| crystal | symmetry | case | theory | remark | result |
|---|---|---|---|---|---|
| β-Si3N4(0001) surface with OH and NH densities of 6.0 and 6.0 nm⁻², respectively | - | reaction O-H* + Ru(EtCp)2 → O-Ru(EtCp)* + EtCpH (Ru(EtCp)2 = bis(ethylcyclopentadienyl)ruthenium) at a full inhibitor layer of (dimethylamino)trimethylsilane (bound by SiMe3(NMe2) + H* → SiC3H9* + C2H7N; 2.0 per nm²), 1.50 nm² supercell, gas pressure 10 Pa | transition-state theory on r2SCAN+rVV10 | not checked against measurements; an unconfirmed saddle; the slab has a lower form; with estimated vibrations | log10 of the net rate per site in s⁻¹ at 150 °C, ignoring competing reactions -34.8; log10 of the net rate per site in s⁻¹ at 250 °C, ignoring competing reactions -28.4; log10 of the net rate per site in s⁻¹ at 350 °C, ignoring competing reactions -24.0 |
| amorphous mixed oxide of indium, gallium and zinc in the atomic proportions 10:1:1 | - | O atom (bonded to 2 In and 1 Zn; 3.11 Å from the defect) at interstitial H (charge +1; as a hydroxyl; nearest metals In at 2.5 Å, In at 2.7 Å, Zn at 2.7 Å, In at 2.9 Å and In at 3.1 Å) | DFT (r2SCAN) | such values missed their lab check; a learned potential made the glass | ¹⁷O quadrupole coupling constant (C_Q) 4.93 MHz; EFG asymmetry parameter η 0.26 |
| gaseous GeMe3(CH2Ph) | - | name: (benzyl)trimethylgermane | ωB97X-D3(BJ) | - | ZPE correction 6.267 eV |
| a Ga dangling bond (backed by three As) with added F near the interface of Al2O3 on In0.5Ga0.5As(110) | - | 1.1 Å into the In0.5Ga0.5As from interface 1, the upper (110) face of In0.5Ga0.5As against Al2O3 | hybrid DFT (HSE06) | one site in one model; the passivant also bonds to other atoms | net spin polarization N↑ − N↓ in charge state 0 0.00 μ_B; shortest interatomic distance from the F atom to a bonded neighbour, Al, charge state 0 1.827 Å; atomic charge of F in the intrinsic atomic orbital basis, charge state 0 -0.51 e |
| reaction C6H6* → cyclo[CCHCHCHCHCH]* + H* on N/Ti-terminated TiN(100) | - | - | harmonic transition-state theory on r2SCAN+rVV10//rev-vdW-DF2 | the same calculation in rev-vdW-DF2 missed its lab check on barriers | log10(k1/s⁻¹), forward step, T = 200 °C -2.9; log10(k1/s⁻¹), forward step, T = 300 °C -0.2; log10(k1/s⁻¹), forward step, T = 400 °C 1.7; log10 kb (s⁻¹ per site, unit coverages) at 300 °C 6.7; log₁₀ of the surface reaction probability per collision from the gas phase at 300 °C -9.1 |
| a-InGaZnO4 at a low density of 4.75 g/cm³ | - | Ga atom (with a share of the trapped electrons; neighbours O at 1.77, 1.89, 1.90 and 1.92 Å; nearest metal Ga at 2.70 Å; 2.16 Å from the defect) at an O vacancy (charge 0; the missing O was bonded to 1 In, 2 Ga and 1 Zn; nearest metals Ga at 1.6 Å, In at 2.1 Å, Ga at 2.2 Å, Zn at 2.5 Å and Ga at 2.9 Å) | r2SCAN ΔSCF | not checked against measurements; a learned potential made the glass | Ga 2p BE shift vs. mean Ga BE of the defect-free film -0.39 eV |
| gaseous OsCl3 | - | name: osmium trichloride | ωB97M-V without VV10//ωB97X-D3(BJ) | not checked against measurements | rotationally averaged electronic polarisability in the static limit 12.6 Å^3 |
| H2 adsorbate on a clean NiSi(010) substrate, space group Pnma (No. 62, standard setting), b shortest | - | adsorbed as the whole molecule, 0.89 per square nanometre | vdW-DF2 | not checked against measurements; the thin slab distorts; the surface is metastable, as it has a lower form | energy of adsorption, negative when adsorption is favorable -0.05 eV |
| C2H6(a) → C2H5(a) + H(a) on the Ir(211) facet | - | - | rev-vdW-DF2 | not checked against measurements | reaction energy for separately adsorbed reactants and products -0.81 eV |
| Si | Fd-3m, cubic | ordered alloy with Ge on 1 of 2 Si sites, F-43m SiGe cell, zero net charge, (111)[11-2] shear deformation with all other strains free to relax | DFT (r2SCAN) | - | interatomic distance of the most elongated Si-Ge neighbor pair at 17.5% applied shear strain 2.441 Å; interatomic distance of the most elongated Si-Ge neighbor pair at 21% applied shear strain 2.446 Å; interatomic distance of the most elongated Si-Ge neighbor pair at 24.5% applied shear strain 2.452 Å; interatomic distance of the most elongated Si-Ge neighbor pair at 28% applied shear strain 2.457 Å; interatomic distance of the most elongated Si-Ge neighbor pair at 31.5% applied shear strain 2.464 Å; interatomic distance of the most elongated Si-Ge neighbor pair at 35% applied shear strain 2.471 Å |
| amorphous Ga-Zn oxide (Ga:Zn = 2:1) | - | Ga atom (neighbours O at 1.89, 1.89, 1.99, 2.04 and 2.06 Å; nearest metal Ga at 2.82 Å; 2.1 Å from the defect) at an O vacancy holding one H (charge 0; as H on metal; the missing O was bonded to 2 Ga and 2 Zn; nearest metals Ga at 1.9 Å, Zn at 2.1 Å, Ga at 2.1 Å, Zn at 3.2 Å and Ga at 3.2 Å) | HSE06 on r2SCAN geometries | a learned potential made the glass; this form is never the stable one in HSE06 | atomic s spin population ρs in the PAW sphere 0.003 electrons; np↑ − np↓ within the atomic PAW sphere 0.004 electrons; d contribution to the atomic spin moment inside the PAW sphere 0.003 electrons |
| CH2NH adsorbed on Si-terminated Mo5Si3(110) | - | - | optB88-vdW//rev-vdW-DF2 | the same calculation in rev-vdW-DF2 missed its lab check on binding energies | harmonic Gibbs free energy of adsorption at 10 Pa and 200 °C -0.83 eV; harmonic Gibbs free energy of adsorption at 10 Pa and 300 °C -0.55 eV; harmonic Gibbs free energy of adsorption at 10 Pa and 400 °C -0.27 eV |
| cubic InP | F-43m, cubic | slip by 1/6[11-2] on (111), glide set, 3% tensile strain normal to the slip plane, including the work done against the constant normal stress | PBEsol on r2SCAN geometries | not checked against measurements | unstable stacking energy, atoms relaxed only perpendicular to the fault plane 1003 mJ/m²; GSFE at full slip (normal relaxation only) 20.7 mJ/m² |
| zinc-blende AlAs | F-43m, cubic | Mg interstitial defect | DD-RSH-CAM | a further charge may be stable; a lower state may be missing; this method missed its lab check | highest stable defect charge state 2 e |
| amorphous mixed oxide of indium, gallium and zinc in the atomic proportions 1:2:1 | - | Zn atom (bonded to 4 O; 3.69 Å from the defect) at an O vacancy holding one H (charge -1; as H on metal; the missing O was bonded to 1 In, 1 Ga and 1 Zn; nearest metals In at 2.0 Å, Zn at 2.1 Å, Ga at 2.6 Å, Ga at 3.2 Å and Zn at 3.5 Å) | DFT (r2SCAN) | not checked against measurements; a learned potential made the glass; metals trap two of the electrons, and in HSE06 such forms are almost never as stable as charge +1; includes a lasting rearrangement of the glass; without the cell's charged background, about 0.2 eV higher per unit of positive charge; with the core hole its sign may differ | Zn 1s binding energy shift in the initial-state approximation, relative to the Zn mean in the pristine film 0.13 eV; initial-state ΔBE(Zn 1s) vs. the same atom without the defect -0.22 eV |
| interstitial H near the interface of Al2O3 on GaN(0001) | - | 3.7 Å into the amorphous Al2O3 from interface 1, the Ga face, (0001), of GaN against Al2O3, bonded to 1 O at charge +1, bonded to 2 Al at charge -1, Fermi level at the VBM of GaN, against H2 molecules | hybrid DFT (HSE06) | one site in one model; its depth differs with its charge; not checked against measurements | formation energy of the +1 charge state -2.19 eV |
| Ga-Zn-O in the amorphous phase (Ga:Zn at. ratio 1:5) | - | Zn atom (bonded to 4 O; 3.59 Å from the defect) at an O vacancy (charge +2; the missing O was bonded to 1 Ga and 3 Zn; nearest metals Zn at 2.1 Å, Zn at 2.2 Å, Zn at 2.3 Å, Ga at 2.4 Å and Zn at 3.5 Å) | DFT (r2SCAN) | such values missed their lab check; a learned potential made the glass; includes a lasting rearrangement of the glass; the sign means little, as η is near 1 | ⁶⁷Zn NQCC (C_Q) -23.4 MHz; EFG asymmetry parameter η 0.97 |
| dipolar dissociation (DD) channel e⁻ + YH2(NH2) → H⁻ + [YH(NH2)]⁺ + e⁻ (gas phase) | - | - | CCSD(T)//ωB97X-D3(BJ) | not checked against measurements | thermochemical threshold at 0 K 8.16 eV |
| intermediate of the gas-phase reaction WCl5 + Si(OCH3)(OSiH3)3 → W(OSi(OSiH3)3)Cl4 + CH3Cl | - | doublet, whose only reacting bonds are the old W-Cl and the new W-O; second reactant: a molecular model of a methoxy group; surface modeled: silica | ωB97M-V//ωB97X-D3(BJ) | not checked against measurements; strong spin-orbit coupling is left out | relative enthalpy at 298 K (vs. separated reactants) 69.5 kJ mol⁻¹ |
| (Al_Ga + F) near the a-SiO2/a-InGaZnO4 interface (model 2) | - | z = 6.4 Å into amorphous InGaZnO4, with z = 0 at interface 1 | hybrid DFT (HSE06) | one site in one model; its depth differs with its charge | net spin polarization N↑ − N↓ in charge state +2 1 μ_B; peak single-atom spin from Hirshfeld population analysis, on O, in the +2 charge state 0.55 μ_B |
| Al in place of one Si atom 0.6 Å below the Si-terminated hexagonal MoSi2(10-11) surface | - | - | r2SCAN+rVV10 on rescaled rev-vdW-DF2 geometries | the same calculation in rev-vdW-DF2 missed its lab check on pure metals | formation energy of substitutional Al on the Si site (referenced to the elemental solids) -0.06 eV; segregation energy relative to the equivalent site 4.5 Å below the surface (negative if this site is favored) -0.11 eV |
| amorphous mixed oxide of indium, gallium and zinc in the atomic proportions 3:1:2 | - | In atom (bonded to 6 O; 3.55 Å from the defect) at an O vacancy holding one H (charge -1; as H on metal; the missing O was bonded to 2 In, 1 Ga and 1 Zn; nearest metals Zn at 1.9 Å, Ga at 2.0 Å, In at 2.1 Å, In at 2.4 Å and Ga at 3.4 Å) | LAK on r2SCAN geometries | such values missed their lab check, which had only other elements; a learned potential made the glass; it may ionize in a larger cell; metals trap two of the electrons, and in HSE06 such forms are almost never as stable as charge +1 | quadrupole coupling constant C_Q of ¹¹⁵In 194 MHz |
| substitutional N at the O site in a-InGaZnO with In:Ga:Zn = 1:1:4 | - | n-type limit (EF at the CBM), chemical potentials set by ½N2 and ½O2, original first shell of the O site: Ga at 1.82 Å, Zn at 1.90 and 1.94 Å | DFT (r2SCAN) | a learned potential made the glass; not checked against measurements, and a related check on crystals missed; a single hole may be bound too weakly; one site in one model | energy required to form the defect in charge state 0 4.37 eV |
| He–F pair (neutral atoms, isolated) | - | ΔE = E_pair − ΣE_atom, lowest electronic state identified | scalar-relativistic Hartree-Fock | not checked against measurements | two-body interaction energy at 2 Å separation 0.104 eV; two-body interaction energy at 2.2 Å separation 0.043 eV |
| wurtzite ZnO | - | vacancy–Cu complex (Va_{Zn}–Cu_{Zn}), charge 0, spin 3/2, about C1 symmetry, nucleus: Zn with 4 O at 1.94 to 2.01 Å, 3.18 Å from the atom with the most spin | DD-PBE0 on HSE06 geometries | sensitive to the k-mesh; the isotropic part lacks core polarization | isotropic hyperfine coupling constant of ⁶⁷Zn -6.23 MHz; b(⁶⁷Zn) (hyperfine convention A∥ = a + 2b) 0.84 MHz |
| a shorted capacitor of polar (Pca21) Hf0.5Zr0.5O2 (111) between Ru(0001) electrodes | - | 6 cation planes thick, ordered alloy, hcp Ru strained to fit the film, abrupt single-domain model, polarization counted from cubic fluorite, with 1/2 O removed for each outermost cation at its top interface, polarized away from the top interface | r2SCAN+rVV10 | not checked against measurements | change in the top electron barrier on going from the stoichiometric to the off-stoichiometric interface -0.20 eV |
| amorphous mixed oxide of indium, gallium and zinc in the atomic proportions 2:1:1 | - | O atom (bonded to 4 In at 2.08 to 2.60 Å), non-defective cell, melt-quench realization 7 | DFT (r2SCAN) | such values missed their lab check; a learned potential made the glass | ¹⁷O quadrupole coupling constant (C_Q) 3.67 MHz; EFG asymmetry parameter η 0.47 |
| the gas-phase reaction HfEt(OMe)3 → HfH(OMe)3 + C2H4 | - | - | PBE0-D3(BJ) | not checked against measurements | heat of reaction at 298 K (ΔH, negative if exothermic) 129.7 kJ mol⁻¹; ΔS(298 K, 1 bar) for the reaction 141 J/(mol K) |
| bare Mo(110) surface | - | reaction MoO2Cl2 → MoO2Cl2* (between the inhibitors) at a full inhibitor layer of 1-hexyne (bound by BuCCH → C6H9* + ½ H2; 5.9 per nm²), less one molecule per cell,, 1.54 nm² supercell, gas pressure 10 Pa | transition-state theory on r2SCAN+rVV10 | not checked against measurements; from a constrained structure, not a true saddle; the top may be a constrained point on the way into the layer; with estimated vibrations | log10 of the net rate per site in s⁻¹ at 250 °C, ignoring competing reactions -1.0; log10 of the net rate per site in s⁻¹ at 400 °C, ignoring competing reactions -0.9; log10 of the net rate per site in s⁻¹ at 550 °C, ignoring competing reactions -0.8 |
| gas-phase dissociative electron attachment e⁻ + HfCl3(OEt) → HfCl3 + OEt⁻ | - | - | ωB97M-V//ωB97X-D3(BJ) | not checked against measurements | thermochemical threshold at 0 K 3.79 eV |
| gas-phase dissociative electron attachment e⁻ + SeMeBr → SeBr + CH3⁻ | - | - | PBE0-D3(BJ)//ωB97X-D3(BJ) | not checked against measurements | thermochemical threshold at 0 K 2.60 eV |
| bare RuAl (110) substrate | - | C atom (in C10H9Co2O4; bonded to O and Co, and to 2 Ru and Al of the surface) of reacted dicobalt hexacarbonyl tert-butylacetylene (split into C10H9Co2O4 (on Al and Ru), 2 × CO (on Ru) and H (on Ru)), 1.00 nm⁻² coverage | PBEsol ΔSCF on r2SCAN+rVV10 geometries | not checked against measurements; other products may be lower | core-level C 1s binding-energy shift (relative to C bonded to O and Co in gaseous CCTBA, after adding the adsorbate-free surface's work function) -2.99 eV |